First-principles data

Calculations on an ultrathin sheet of SnBiSbTe₄ with HSE yield a calculated largest energy gap near the Fermi level of 0.930 eV and a calculated E_LUMO − E_HOMO of 0.930 eV.
With LAK, we obtain for a neutral oxygen vacancy defect (v_O) (site 7 of 8) in monoclinic ordered Zr₀.₂₅Ti₀.₇₅O₂ (space group Pm) (24-atom cell) a calculated largest energy gap near the Fermi level of 2.756 eV and a calculated E_LUMO − E_HOMO of 1.082 eV.